crystal  symmetry  system  method  average volume per atom [Å³/atom]
MoSeTe  No. 8  -0.5% isotropic strain within the (100) plane  r²SCAN+rVV10  23.1
TiIrSi  Pnma  -  DFT-r2SCAN  14.5